(001) HfTe<sub>3</sub> surface [P2<sub>1</sub>/m] by r²SCAN+rVV10 -> work function 5.04 eV